{"compound": "Ag16BiGa7B8O32", "space_group": "I-4, tetragonal", "method": "r2SCANh", "computed E_g [eV]": 1.2}
{"compound": "HfVO4F", "space_group": "P4/n, tetragonal", "method": "r2SCAN+rVV10", "computed E_g [eV]": 3.3}
{"compound": "Na7Mg8CdOF23", "space_group": "Pm", "method": "HSE06", "computed E_g [eV]": 4.9}
{"compound": "K3RhHfSb3F24", "space_group": "Pmm2, orthorhombic", "method": "HSE06", "computed E_g [eV]": 3.3}
{"compound": "Cu24Al7Sn", "space_group": "I4/mmm", "method": "r²SCAN", "computed E_g [eV]": 0.0}
{"compound": "Ni2PdGe2", "space_group": "I4/mmm, tetragonal", "method": "r²SCAN", "computed E_g [eV]": 0.0}
{"compound": "TiMoAl2Si2", "space_group": "C2, monoclinic", "method": "r²SCAN", "computed E_g [eV]": 0.0}
{"compound": "Mg4ThN4", "space_group": "I4/m, tetragonal", "method": "HSE06", "computed E_g [eV]": 1.9}
{"compound": "ScFeSi", "space_group": "Pnma", "method": "r²SCAN", "computed E_g [eV]": 0.0}
{"compound": "Al2S3", "space_group": "R-3c", "expt.": "Al2S3 (wurtzite): band gap 4.1 eV (298 K)", "method": "HSE06", "computed E_g [eV]": 3.4}
{"compound": "Sr15SnW8O40", "space_group": "P1, triclinic", "method": "r2SCANh", "computed E_g [eV]": 3.5}
{"compound": "MgAl2Si10O24", "space_group": "P1, triclinic", "method": "HSE06", "computed E_g [eV]": 6.0}
{"compound": "Ba3Cd2As2S2", "space_group": "R-3m, rhombohedral", "method": "r2SCAN+rVV10", "computed E_g [eV]": 1.1}
{"compound": "SnGeN2", "space_group": "I-42d", "method": "HSE06+D3", "computed E_g [eV]": 0.4}
{"compound": "Rh6GeAs3", "space_group": "P-6m2, hexagonal", "method": "r²SCAN", "computed E_g [eV]": 0.0}
{"compound": "LaNb3O9", "space_group": "Pna21", "expt.": "LaNb3O9 (perovskite): band gap 3.22 eV", "method": "HSEsol", "computed E_g [eV]": 3.7}
{"compound": "scheelite-type KTcO4", "method": "HSE06", "computed E_g [eV]": 4.7}
{"compound": "TiTaMo4", "space_group": "P4/mmm, tetragonal", "method": "revTPSS", "computed E_g [eV]": 0.0}
{"compound": "SnTaWO7", "space_group": "P2_1/m, monoclinic", "method": "r²SCAN", "computed E_g [eV]": 0.0}
{"compound": "Cs2AlAsS", "space_group": "Pbam, orthorhombic", "method": "HSE06+D3", "computed E_g [eV]": 2.4}
{"compound": "Li2ThO3", "space_group": "Cmmm, orthorhombic", "method": "HSE06", "computed E_g [eV]": 5.0}
{"compound": "Rb3SrIO6", "space_group": "R-3c", "method": "HSE06", "computed E_g [eV]": 3.7}
{"compound": "KSr2GdSn12O16", "space_group": "P3, trigonal", "method": "HSE06", "computed E_g [eV]": 2.4}
{"compound": "AcCu8In7O16", "space_group": "Cmcm", "method": "HSE06", "computed E_g [eV]": 1.8}
{"compound": "Sr16Ta7MoO24N7F", "space_group": "Pm, monoclinic", "method": "HSE06", "computed E_g [eV]": 1.5}
{"compound": "KInGe4Se10", "space_group": "I-4, tetragonal", "method": "HSE06", "computed E_g [eV]": 2.6}
{"compound": "LaPd5", "space_group": "P6/mmm, hexagonal", "method": "r²SCAN", "computed E_g [eV]": 0.0}
{"compound": "ordered In0.5Al0.5Sb", "space_group": "I-42d, tetragonal", "method": "HSE06", "computed E_g [eV]": 1.3}
{"compound": "Mg2SnS4", "space_group": "Cmmm, orthorhombic", "expt.": "Mg2SnS4 (orthorhombic, Pnma): band gap 2.05 eV (approximate)", "method": "HSE06", "computed E_g [eV]": 2.2}
{"compound": "Li5Mo7N12", "space_group": "Cmc21", "method": "HSE06", "computed E_g [eV]": 0.0}
{"compound": "AgTiF7", "space_group": "P2/c", "method": "r2SCAN+rVV10", "computed E_g [eV]": 1.2}
{"compound": "Sr5Pt2CuAgSb4Cl2", "space_group": "P2/m", "method": "r2SCAN+rVV10", "computed E_g [eV]": 0.0}